| Compound | Symmetry | Case | Functional | V/N [A^3/atom] |
|---|---|---|---|---|
| ordered ZnS0.2Se0.4Te0.4 | #107 | - | r2SCAN meta-GGA | 21.6 |
| BiGaTe3 | #36 | - | PET-OMat-S+D3(BJ) (machine-learned potential) | 34.0 |
| Pt3Cu2 | #166 | at a pressure of 4 GPa | HSE06 hybrid DFT | 13.8 |
| TaIrAl | #74 | - | r2SCAN meta-GGA | 15.3 |
| Ca2PdCuAl4 | Amm2 | - | r2SCAN meta-GGA | 19.6 |
| Pd2AuSn2 | C2/m | - | HSE12s | 19.6 |
| Ir5RhSi4 | #12 | ε_biax = +2.4% in the (001) plane | r2SCAN meta-GGA | 14.5 |
| ZrTi3N2 | Imma | - | DFT (PBEsol) | 13.0 |
| ordered In0.6Al0.4P0.4Sb0.6 | #160 | - | DFT (PBEsol) | 28.6 |
| Mo2CuRh | #25 | - | r2SCAN meta-GGA | 14.1 |
| Ga2CO | #122 | - | DFT (PBEsol) | 12.1 |
| HfTi2Ru3Al6 | #44 | - | DFT (PBEsol) | 14.6 |
| CoIr2 | P-3m1 | - | HSE06 hybrid DFT | 13.6 |
| ordered Ba0.5Sr0.5Au | #123 | - | PET-OMat-S (machine-learned potential) | 30.7 |
| ZnGa2SnAs4 | #121 | - | DFT-LDA | 23.3 |
| Hf2TiS6 | #164 | ε_biax = +1% in the (0001) plane | HSE06+D3 | 22.0 |